Relaxed structures from a DFT study of these cases:
- C on Ga's site with added H near the interface of SiO2 on the polar faces of GaN
- C on Ga's site near the interface of SiO2 on the polar faces of GaN

They can include metastable forms and reference structures, such as a clean host or a free molecule. Learned potentials proposed many of the starting structures, and made any amorphous part.

A periodic cell (CGa78H7N75O73Si33), relaxed in r2SCAN:
267
Lattice="11.4786 0 0 -0.4415 11.4701 0 0.483 -0.349 25.1699" pbc="T T T"
N 2.283 8.859 0.433
N 8.436 7.212 0.513
N 4.574 11.119 0.608
N 9.358 4.19 0.697
N 6.229 4.89 0.744
N 3.202 5.743 0.713
N 0.093 6.49 0.712
N 5.39 8.019 0.688
N 1.868 0.47 0.841
N 0.984 3.475 0.837
N 10.686 9.57 0.83
N 7.697 10.355 0.847
N 10.29 1.192 0.907
N 7.176 1.926 0.897
N 4.089 2.727 0.955
Ga 4.052 9.353 1.226
Ga 7.995 5.442 1.27
Ga 1.856 7.072 1.261
Ga 10.227 7.742 1.259
Ga 7.172 8.551 1.339
Ga 1.007 10.097 1.316
Ga 6.737 0.115 1.397
Ga 3.698 0.889 1.352
Ga 8.954 2.439 1.436
Ga 2.739 4 1.421
Ga 11.1 4.747 1.357
Ga 4.977 6.212 1.376
Ga 0.541 1.711 1.494
Ga 5.858 3.19 1.515
Ga 9.428 10.894 1.5
N 1.869 7.057 3.239
N 10.217 7.779 3.25
N 4.068 9.321 3.226
N 3.659 0.895 3.329
N 2.74 3.978 3.349
N 11.123 4.727 3.314
N 8.042 5.505 3.257
N 4.965 6.264 3.316
N 7.156 8.534 3.296
N 0.995 10.075 3.276
N 6.733 0.117 3.357
N 0.557 1.682 3.413
N 8.93 2.443 3.387
N 5.848 3.192 3.425
N 9.385 10.846 3.425
Ga 3.185 5.772 3.93
Ga 0.093 6.527 3.898
Ga 2.325 8.822 3.934
Ga 10.717 9.543 3.943
Ga 1.889 0.383 3.955
Ga 10.264 1.173 4.021
Ga 7.168 1.904 4.007
Ga 4.062 2.691 3.992
Ga 0.978 3.48 3.99
Ga 9.353 4.245 3.964
Ga 6.297 4.997 3.973
Ga 8.475 7.266 3.956
Ga 5.378 8.053 3.958
Ga 7.608 10.305 3.99
Ga 4.519 11.081 3.972
N 1.872 0.386 5.905
N 7.162 1.91 5.942
N 4.061 2.712 5.938
N 0.974 3.462 5.92
N 9.353 4.244 5.917
N 6.304 4.99 5.904
N 3.186 5.759 5.857
N 0.092 6.521 5.87
N 8.467 7.284 5.94
N 5.376 8.049 5.947
N 2.321 8.834 5.892
N 10.717 9.553 5.895
N 4.525 11.095 5.932
N 10.263 1.155 5.967
N 7.609 10.287 5.963
Ga 3.628 0.914 6.534
Ga 8.924 2.449 6.535
Ga 11.129 4.73 6.527
Ga 1.884 7.034 6.478
Ga 10.25 7.79 6.538
Ga 9.393 10.813 6.543
Ga 6.741 0.125 6.558
Ga 0.575 1.674 6.553
Ga 5.845 3.218 6.556
Ga 2.728 4.004 6.555
Ga 8.03 5.5 6.599
Ga 4.947 6.228 6.579
Ga 7.123 8.519 6.613
Ga 0.985 10.088 6.557
Ga 4.066 9.328 6.653
N 4.923 6.039 8.436
N 1.903 7.035 8.402
N 6.782 0.124 8.515
N 3.6 0.991 8.475
N 0.589 1.665 8.509
N 8.926 2.442 8.467
N 5.862 3.181 8.505
N 2.665 4.01 8.498
N 11.121 4.708 8.476
N 10.262 7.793 8.5
N 0.927 10.122 8.527
N 9.419 10.808 8.495
N 8.031 5.5 8.576
N 3.917 9.514 8.576
N 7.21 8.529 8.722
H 5.225 7.941 8.828
Ga 10.277 1.172 9.017
Ga 4.038 2.779 9.047
Ga 0.165 6.501 8.999
Ga 7.175 1.936 9.128
Ga 9.367 4.201 9.136
Ga 3.225 5.78 9.137
Ga 2.227 8.804 9.065
Ga 4.518 11.247 9.05
Ga 1.902 0.4 9.194
Ga 0.959 3.448 9.171
Ga 6.233 4.978 9.206
Ga 10.72 9.544 9.222
Ga 7.707 10.421 9.23
Ga 8.598 7.208 9.266
C 6.057 8.233 9.425
N 5.858 8.294 10.749
N 10.284 1.194 10.897
N 4.01 2.743 10.942
N 0.261 6.497 10.868
Ga 4.185 9.296 10.877
N 2.395 8.755 11.02
N 4.585 11.157 11.042
N 7.165 1.939 11.079
N 9.374 4.197 11.079
N 3.235 5.744 11.088
N 0.917 3.418 11.214
N 8.591 7.248 11.225
N 7.839 10.436 11.155
N 1.96 0.389 11.265
N 6.246 4.926 11.273
N 10.84 9.477 11.266
Ga 11.126 4.829 11.611
Ga 6.811 0.148 11.706
Ga 3.78 1.003 11.699
Ga 0.481 1.567 11.71
Ga 8.954 2.4 11.675
Ga 5.75 3.061 11.719
Ga 10.43 7.585 11.709
Ga 9.628 10.933 11.711
Ga 2.717 3.95 11.776
Ga 8.047 5.434 11.798
Ga 1.933 7.003 11.773
Ga 7.437 8.679 11.865
Ga 1.182 10.011 11.9
Ga 4.851 5.97 12.042
O 10.68 6.021 13.079
O 11.017 0.351 13.207
O 4.915 2.039 13.206
H 2.805 3.966 13.302
H 1.727 6.947 13.283
O 8.979 1.997 13.444
O 6.682 -0.106 13.456
O 8.216 5.293 13.583
O 7.361 8.942 13.657
O 1.485 9.751 13.658
O 4.845 6.442 13.772
Si 9.857 0.928 14.266
Si 9.64 5.571 14.261
Si 7.083 10.374 14.392
O 8.537 11.099 14.725
Si 4.99 2.416 14.808
O 6.077 3.644 14.877
O 3.178 8.08 14.944
Si 2.405 9.503 14.941
O 10.164 4.245 14.992
O 3.558 10.655 14.973
Si 3.955 6.687 15.128
O 3.534 2.9 15.326
O 2.871 5.469 15.275
O 9.651 6.832 15.279
O 10.601 1.671 15.495
O 1.009 3.497 15.681
O 6.123 10.242 15.704
O 5.462 1.201 15.753
Si 2.524 4.018 15.916
Si 10.922 3.197 15.954
O 7.4 5.833 16.039
Si 4.758 11.08 15.981
Si 6.807 4.305 16.172
O 1.538 9.575 16.294
Si 8.546 6.942 16.444
O 4.823 6.771 16.528
O 7.934 3.283 16.707
O 8.2 8.518 16.655
O 10.506 9.878 16.859
O 5.654 4.433 17.311
O 10.382 3.346 17.492
O 2.657 4.143 17.497
Si 0.503 9.597 17.506
Si 9.027 9.65 17.491
O 4.263 10.796 17.494
O 8.11 10.971 17.682
Si 5.301 5.928 17.858
O 9.147 6.47 17.87
Si 8.847 3.197 18.056
O 0.53 8.172 18.302
O 0.924 10.799 18.528
O 6.63 6.432 18.684
O 8.597 1.814 18.834
Si 2.768 4.878 18.913
O 4.088 5.829 18.915
Si 4.89 -0.178 19.025
Si 8.02 0.315 18.999
O 9.378 9.19 19.012
O 8.378 4.362 19.091
Si 8.163 5.971 19.064
O 6.43 0.287 19.156
O 1.478 5.811 19.195
O 3.993 1.154 19.267
Si 1.001 7.307 19.594
O 2.919 3.659 19.94
O 4.04 10.048 20.009
Si 1.204 -0.132 20.056
O 2.276 8.057 20.241
O 1.646 1.411 20.27
Si 3.131 2.1 20.276
O 8.156 11.072 20.342
Si 9.442 10.1 20.362
O 8.617 6.622 20.461
O 10.704 11.101 20.475
O 11.245 7.13 20.653
Si 2.88 9.385 20.945
O 1.695 10.481 21.054
Si 9.786 7.363 21.307
O 9.5 8.95 21.481
O 3.963 2.191 21.655
O 5.339 0.031 22.333
O 3.243 8.938 22.471
Si 4.824 1.472 22.8
O 9.663 6.754 22.83
O 5.725 8.958 23.406
O 4.905 4.468 23.502
O 11.05 4.583 23.537
O 1.116 7.645 23.497
O 6.037 2.236 23.569
O 9.761 2.225 23.614
O 8.35 4.415 23.624
O 2.313 5.044 23.555
O 1.1 1.187 23.723
O 6.963 6.562 23.652
O 7.774 -0.248 23.805
O 4.265 6.91 23.795
O 8.311 8.635 23.822
Si 2.279 8.703 23.776
O 9.896 10.649 23.826
Ga 5.586 10.697 23.785
O 3.679 1.034 23.936
Ga 0.746 5.898 23.922
Si 8.518 7.051 23.941
O 1.623 10.199 23.866
Si 9.776 3.765 24.042
Ga 6.59 4.005 23.964
Ga 10.836 0.89 24.103
Si 3.762 5.383 24.087
Si 5.724 7.558 24.087
Si 8.429 10.166 24.245
Si 2.294 0.278 24.25
H 7.632 1.537 25.041
H 1.472 3.071 24.983
H 11.109 9.342 24.983
H 4.652 2.398 25.11

A periodic cell (CGa78H7N75O73Si33), relaxed in r2SCAN:
267
Lattice="11.4786 0 0 -0.4415 11.4701 0 0.483 -0.349 25.1699" pbc="T T T"
N 2.315 8.853 0.426
N 8.473 7.209 0.501
N 4.605 11.118 0.594
N 9.396 4.186 0.682
N 6.262 4.885 0.728
N 3.233 5.737 0.705
N 0.13 6.484 0.702
N 5.424 8.017 0.674
N 1.901 0.467 0.841
N 1.021 3.474 0.838
N 10.726 9.571 0.811
N 7.736 10.365 0.832
N 10.328 1.197 0.892
N 7.212 1.933 0.879
N 4.121 2.727 0.954
Ga 8.029 5.435 1.248
Ga 10.27 7.743 1.24
Ga 4.085 9.353 1.206
Ga 3.731 0.889 1.343
Ga 1.891 7.067 1.251
Ga 7.213 8.557 1.311
Ga 1.043 10.095 1.312
Ga 6.77 0.123 1.37
Ga 8.989 2.438 1.426
Ga 2.774 3.999 1.425
Ga 11.133 4.745 1.352
Ga 5.011 6.205 1.355
Ga 0.575 1.711 1.493
Ga 5.892 3.189 1.508
Ga 9.472 10.897 1.48
N 8.074 5.495 3.228
N 1.908 7.056 3.236
N 10.27 7.784 3.224
N 4.104 9.324 3.212
N 6.758 0.133 3.326
N 3.688 0.898 3.327
N 11.158 4.731 3.31
N 4.999 6.256 3.296
N 7.208 8.545 3.259
N 1.035 10.077 3.277
N 0.594 1.686 3.412
N 8.961 2.444 3.378
N 5.877 3.19 3.421
N 2.775 3.98 3.357
N 9.435 10.856 3.399
Ga 3.221 5.774 3.924
Ga 0.13 6.531 3.897
Ga 8.526 7.26 3.908
Ga 5.436 8.05 3.893
Ga 2.36 8.821 3.919
Ga 10.75 9.547 3.939
Ga 7.649 10.333 3.947
Ga 4.557 11.091 3.945
Ga 1.921 0.386 3.961
Ga 10.298 1.178 4.018
Ga 7.201 1.907 4.004
Ga 4.095 2.687 3.997
Ga 1.009 3.482 3.991
Ga 9.386 4.246 3.955
Ga 6.336 4.993 3.951
N 1.905 0.39 5.916
N 7.18 1.921 5.943
N 1.007 3.47 5.924
N 9.382 4.25 5.907
N 6.327 4.988 5.892
N 3.229 5.764 5.867
N 0.145 6.531 5.87
N 8.534 7.261 5.85
N 5.456 8.039 5.87
N 2.373 8.836 5.901
N 10.756 9.564 5.892
N 7.645 10.359 5.883
N 4.554 11.092 5.925
N 10.298 1.177 5.962
N 4.087 2.698 5.953
Ga 8.948 2.461 6.534
Ga 11.155 4.741 6.525
Ga 5 6.249 6.49
Ga 1.92 7.04 6.501
Ga 10.275 7.795 6.534
Ga 7.246 8.563 6.544
Ga 4.159 9.298 6.48
Ga 9.418 10.831 6.542
Ga 6.768 0.134 6.572
Ga 3.658 0.898 6.558
Ga 0.601 1.682 6.565
Ga 5.87 3.221 6.559
Ga 2.756 4.002 6.553
Ga 8.062 5.519 6.578
Ga 1.021 10.091 6.567
N 4.969 6.122 8.432
N 1.953 7.056 8.434
N 7.385 8.63 8.388
N 6.754 0.154 8.534
N 3.631 0.921 8.512
N 0.618 1.691 8.524
N 8.925 2.476 8.464
N 5.846 3.224 8.514
N 2.716 4.029 8.5
N 11.143 4.723 8.473
N 10.3 7.793 8.486
N 1.018 10.113 8.54
N 9.462 10.868 8.489
N 8.025 5.518 8.554
N 4.136 9.351 8.563
H 5.326 7.02 8.742
Ga 10.278 1.206 9.018
Ga 0.165 6.523 8.998
Ga 7.18 1.96 9.14
Ga 4.043 2.755 9.076
Ga 9.369 4.245 9.133
Ga 8.473 7.331 9.143
Ga 7.683 10.323 9.118
Ga 1.896 0.412 9.244
Ga 0.976 3.474 9.19
Ga 3.215 5.78 9.196
Ga 2.23 8.788 9.213
Ga 10.726 9.558 9.183
Ga 4.555 11.286 9.249
Ga 6.281 4.969 9.263
C 4.95 8.81 9.404
N 5.544 8.401 10.351
N 10.229 1.233 10.898
N 0.207 6.528 10.867
N 3.965 2.767 10.962
N 7.105 1.991 11.091
N 9.323 4.238 11.076
N 3.204 5.78 11.119
N 2.371 8.808 11.089
N 7.747 10.437 11.094
N 0.882 3.452 11.219
N 8.478 7.295 11.166
N 10.777 9.51 11.24
N 4.505 11.111 11.171
N 1.913 0.423 11.294
N 6.155 5.036 11.302
Ga 11.08 4.86 11.614
Ga 6.751 0.177 11.707
Ga 0.429 1.596 11.721
Ga 8.902 2.441 11.682
Ga 5.692 3.146 11.748
Ga 10.343 7.617 11.65
Ga 9.554 10.958 11.664
Ga 3.749 1.034 11.761
Ga 2.69 3.998 11.809
Ga 7.982 5.482 11.792
Ga 1.868 7.036 11.793
Ga 7.431 8.729 11.866
Ga 1.111 10.036 11.91
Ga 4.154 9.135 11.95
Ga 4.772 6.234 12.18
O 10.609 6.061 13.064
O 10.966 0.357 13.193
O 4.861 2.071 13.222
H 2.719 3.99 13.337
H 1.68 6.904 13.303
O 8.943 2.012 13.444
O 6.697 -0.054 13.467
O 8.171 5.311 13.579
O 7.365 8.973 13.655
O 1.465 9.731 13.662
O 4.754 6.167 13.992
Si 9.819 0.939 14.262
Si 9.596 5.584 14.259
Si 7.064 10.403 14.403
Si 4.945 2.436 14.827
O 8.516 11.11 14.751
O 6.066 3.623 14.898
O 10.145 4.258 14.982
O 3.142 8.052 14.981
Si 2.372 9.478 14.955
O 3.53 10.629 14.965
O 3.499 2.946 15.339
Si 3.862 6.637 15.263
O 9.6 6.826 15.298
O 10.548 1.677 15.499
O 2.705 5.501 15.482
O 0.962 3.458 15.742
O 6.09 10.253 15.701
O 5.393 1.2 15.756
Si 10.867 3.2 15.967
Si 2.462 3.991 16.008
Si 4.716 11.078 15.98
O 7.332 5.849 16.053
Si 6.759 4.316 16.189
O 1.502 9.585 16.302
Si 8.491 6.938 16.458
O 7.895 3.307 16.733
O 4.724 6.782 16.664
O 8.155 8.516 16.666
O 10.467 9.87 16.866
O 5.604 4.426 17.328
O 10.332 3.35 17.505
Si 0.466 9.595 17.511
Si 8.988 9.646 17.497
O 4.217 10.795 17.491
O 2.637 4.001 17.593
O 8.071 10.967 17.69
Si 5.245 5.894 17.939
O 9.085 6.46 17.886
Si 8.803 3.196 18.079
O 0.507 8.168 18.301
O 0.881 10.796 18.538
O 8.553 1.807 18.846
O 6.581 6.398 18.751
Si 4.841 -0.168 19.019
Si 7.974 0.309 19.005
Si 2.712 4.814 18.972
O 4.051 5.733 19.009
O 9.339 9.182 19.016
O 8.349 4.349 19.133
Si 8.125 5.956 19.096
O 6.383 0.289 19.154
O 1.43 5.783 19.165
O 3.946 1.167 19.265
Si 0.988 7.285 19.576
O 3.985 10.062 20.005
Si 1.159 -0.173 20.078
O 2.802 3.635 20.05
O 2.29 8.002 20.214
O 1.632 1.349 20.348
Si 3.095 2.075 20.318
O 8.103 11.056 20.348
Si 9.397 10.093 20.364
O 8.606 6.614 20.48
O 10.649 11.105 20.478
O 11.242 7.133 20.649
Si 2.85 9.344 20.928
O 1.613 10.378 21.055
Si 9.784 7.361 21.304
O 9.479 8.944 21.482
O 3.984 2.172 21.661
O 5.366 0.022 22.324
O 3.251 8.91 22.448
Si 4.857 1.462 22.798
O 9.691 6.753 22.829
O 5.743 8.95 23.388
O 4.933 4.456 23.495
O 11.082 4.58 23.519
O 2.341 5.04 23.545
O 1.131 7.645 23.501
O 6.073 2.227 23.559
O 9.796 2.22 23.596
O 8.381 4.406 23.614
O 6.994 6.556 23.643
O 1.142 1.185 23.719
O 7.804 -0.252 23.788
O 4.295 6.9 23.787
O 8.33 8.633 23.825
Si 2.303 8.695 23.767
O 9.931 10.648 23.811
Ga 5.619 10.688 23.77
O 3.721 1.027 23.944
Ga 6.622 3.997 23.95
Ga 0.774 5.893 23.911
Si 8.546 7.048 23.935
O 1.666 10.198 23.863
Si 9.81 3.76 24.026
Ga 10.876 0.89 24.088
Si 3.792 5.374 24.076
Si 5.753 7.552 24.073
Si 8.464 10.168 24.232
Si 2.332 0.276 24.251
H 7.668 1.552 25.023
H 1.512 3.071 24.984
H 11.158 9.343 24.964
H 4.678 2.401 25.109

A periodic cell (CGa78H7N75O73Si33, charge +1, net moment 1 μB), relaxed in r2SCAN:
267
Lattice="11.4786 0 0 -0.4415 11.4701 0 0.483 -0.349 25.1699" pbc="T T T"
N 2.305 8.854 0.437
N 8.461 7.207 0.516
N 4.598 11.119 0.605
N 9.381 4.19 0.707
N 6.251 4.885 0.745
N 3.217 5.739 0.719
N 0.116 6.489 0.723
N 5.413 8.015 0.688
N 1.005 3.474 0.849
N 10.714 9.567 0.841
N 1.892 0.465 0.851
N 10.315 1.192 0.913
N 7.201 1.929 0.898
N 7.726 10.36 0.853
N 4.109 2.725 0.962
Ga 4.073 9.353 1.207
Ga 3.722 0.885 1.346
Ga 8.015 5.439 1.265
Ga 1.878 7.072 1.262
Ga 10.251 7.74 1.261
Ga 7.201 8.553 1.319
Ga 1.036 10.092 1.32
Ga 6.761 0.118 1.381
Ga 8.98 2.438 1.434
Ga 2.76 3.998 1.426
Ga 11.122 4.747 1.362
Ga 4.996 6.203 1.359
Ga 0.566 1.707 1.497
Ga 5.879 3.187 1.512
Ga 9.458 10.894 1.499
N 4.096 9.322 3.219
N 3.683 0.889 3.335
N 11.148 4.734 3.327
N 8.06 5.509 3.263
N 4.98 6.249 3.305
N 1.895 7.059 3.258
N 10.245 7.782 3.263
N 7.19 8.543 3.281
N 1.032 10.069 3.293
N 6.757 0.126 3.35
N 0.586 1.679 3.422
N 8.955 2.449 3.392
N 5.866 3.188 3.43
N 2.762 3.972 3.363
N 9.422 10.849 3.43
Ga 3.202 5.766 3.926
Ga 0.118 6.533 3.908
Ga 8.498 7.273 3.946
Ga 5.412 8.042 3.885
Ga 2.365 8.821 3.941
Ga 1.915 0.379 3.962
Ga 10.29 1.179 4.019
Ga 7.195 1.908 4
Ga 4.083 2.679 3.992
Ga 0.995 3.477 3.991
Ga 9.376 4.252 3.961
Ga 6.317 4.991 3.956
Ga 10.752 9.545 3.951
Ga 7.639 10.32 3.967
Ga 4.551 11.081 3.954
N 1.902 0.377 5.922
N 7.184 1.927 5.941
N 0.984 3.462 5.929
N 9.368 4.268 5.921
N 6.308 4.987 5.906
N 3.203 5.746 5.875
N 0.123 6.541 5.895
N 8.478 7.304 5.941
N 5.424 8.008 5.864
N 2.402 8.832 5.934
N 10.77 9.561 5.913
N 7.638 10.325 5.94
N 4.566 11.08 5.935
N 10.287 1.171 5.972
N 4.077 2.685 5.952
Ga 3.66 0.88 6.548
Ga 8.947 2.469 6.531
Ga 5.857 3.211 6.545
Ga 2.739 3.978 6.544
Ga 11.148 4.744 6.531
Ga 4.965 6.229 6.497
Ga 1.913 7.04 6.505
Ga 10.258 7.806 6.544
Ga 9.432 10.825 6.531
Ga 6.769 0.151 6.563
Ga 0.6 1.669 6.56
Ga 8.037 5.518 6.587
Ga 7.13 8.567 6.552
Ga 4.192 9.292 6.567
Ga 1.046 10.076 6.585
N 1.945 7.055 8.443
N 6.794 0.194 8.52
N 3.659 0.869 8.502
N 0.622 1.656 8.522
N 8.939 2.489 8.464
N 5.838 3.221 8.501
N 2.693 3.971 8.493
N 11.14 4.74 8.483
N 4.913 6.087 8.45
N 10.192 7.826 8.507
N 9.475 10.817 8.487
N 7.989 5.544 8.567
N 6.935 8.663 8.584
N 4.485 9.246 8.599
N 1.102 10.058 8.566
H 5.099 7.01 8.82
Ga 10.286 1.2 9.016
Ga 0.138 6.554 9.006
Ga 7.186 1.99 9.13
Ga 4.045 2.709 9.06
Ga 9.368 4.259 9.134
Ga 1.924 0.386 9.243
Ga 0.954 3.45 9.187
Ga 6.251 4.954 9.249
Ga 3.156 5.717 9.173
Ga 8.426 7.314 9.22
Ga 2.442 8.763 9.202
Ga 10.789 9.545 9.22
Ga 7.721 10.469 9.174
Ga 4.598 11.196 9.19
C 5.672 8.749 9.283
N 5.636 8.505 10.577
N 10.249 1.223 10.89
N 3.977 2.766 10.945
N 0.222 6.549 10.871
N 7.142 1.996 11.073
N 9.34 4.245 11.072
N 3.194 5.759 11.099
N 2.418 8.806 11.09
N 7.79 10.464 11.098
N 4.545 11.191 11.113
N 0.878 3.443 11.223
N 8.49 7.298 11.171
N 1.933 0.416 11.293
N 6.191 4.968 11.282
N 10.806 9.506 11.251
Ga 11.093 4.874 11.612
Ga 6.794 0.202 11.701
Ga 0.439 1.579 11.734
Ga 8.934 2.443 11.675
Ga 5.715 3.082 11.739
Ga 10.346 7.622 11.681
Ga 4.184 9.338 11.74
Ga 9.58 10.95 11.687
Ga 3.752 1.045 11.751
Ga 2.675 3.959 11.791
Ga 8.005 5.48 11.793
Ga 1.892 7.045 11.795
Ga 7.294 8.71 11.752
Ga 1.135 10.031 11.918
Ga 4.772 5.949 12.131
O 10.599 6.079 13.054
O 10.993 0.369 13.187
O 4.864 2.064 13.212
H 2.803 3.996 13.314
H 1.702 6.907 13.301
O 8.946 1.996 13.429
O 6.684 -0.024 13.453
O 8.164 5.317 13.573
O 7.26 8.97 13.555
O 1.442 9.737 13.668
O 4.803 6.36 13.86
Si 9.821 0.925 14.253
Si 9.591 5.588 14.256
Si 7.042 10.385 14.35
O 8.522 11.067 14.674
Si 4.948 2.426 14.825
O 6.039 3.647 14.879
O 10.144 4.245 14.937
O 3.132 8.069 14.964
Si 2.368 9.499 14.955
O 3.523 10.651 14.964
Si 3.893 6.674 15.194
O 3.49 2.908 15.329
O 2.795 5.472 15.339
O 9.61 6.824 15.295
O 10.546 1.671 15.487
O 5.42 1.2 15.748
O 0.966 3.483 15.681
O 6.09 10.243 15.663
Si 10.873 3.202 15.936
Si 2.472 4.004 15.952
O 7.352 5.84 16.041
Si 4.726 11.076 15.973
Si 6.762 4.312 16.178
O 1.506 9.593 16.305
Si 8.501 6.94 16.458
O 4.763 6.776 16.585
O 7.893 3.291 16.701
O 8.161 8.517 16.652
O 10.47 9.873 16.857
O 5.608 4.43 17.315
O 10.335 3.368 17.468
O 2.612 4.091 17.533
Si 0.466 9.598 17.513
Si 8.992 9.647 17.491
O 4.242 10.79 17.486
O 8.07 10.966 17.672
Si 5.255 5.912 17.897
O 9.099 6.468 17.882
Si 8.808 3.199 18.05
O 0.505 8.166 18.295
O 0.88 10.795 18.542
O 6.588 6.415 18.713
O 8.574 1.809 18.818
Si 2.719 4.849 18.941
Si 4.86 -0.176 19.019
Si 7.987 0.315 18.99
O 4.046 5.789 18.951
O 9.346 9.19 19.011
O 6.396 0.298 19.149
O 8.34 4.352 19.096
Si 8.126 5.961 19.081
O 1.433 5.796 19.194
O 3.954 1.151 19.265
Si 0.978 7.3 19.586
O 2.859 3.642 19.982
O 4.012 10.049 20.002
Si 1.17 -0.153 20.077
O 2.267 8.035 20.227
O 1.624 1.383 20.312
Si 3.102 2.082 20.295
O 8.121 11.073 20.335
Si 9.403 10.097 20.363
O 8.595 6.605 20.475
O 10.669 11.089 20.499
O 11.225 7.147 20.651
Si 2.86 9.366 20.933
O 1.659 10.44 21.061
Si 9.765 7.363 21.303
O 9.448 8.944 21.482
O 3.961 2.176 21.66
O 5.357 0.029 22.326
O 3.245 8.921 22.458
Si 4.839 1.468 22.797
O 9.674 6.752 22.83
O 5.733 8.955 23.407
O 4.92 4.46 23.514
O 11.07 4.58 23.547
O 1.12 7.646 23.512
O 6.054 2.23 23.566
O 9.776 2.219 23.631
O 8.37 4.415 23.637
O 2.326 5.04 23.562
O 1.126 1.189 23.739
O 6.979 6.554 23.655
O 7.798 -0.251 23.81
O 4.28 6.905 23.801
O 8.318 8.628 23.845
Si 2.292 8.698 23.77
O 9.925 10.64 23.835
Ga 5.611 10.696 23.77
O 3.708 1.025 23.948
Ga 0.761 5.898 23.923
Si 8.534 7.042 23.942
O 1.646 10.196 23.876
Si 9.796 3.762 24.048
Ga 6.609 3.997 23.955
Ga 10.861 0.885 24.101
Si 3.776 5.378 24.087
Si 5.741 7.553 24.082
Si 8.455 10.163 24.247
Si 2.318 0.275 24.256
H 7.66 1.545 25.04
H 1.493 3.071 24.995
H 11.142 9.337 24.993
H 4.669 2.397 25.116
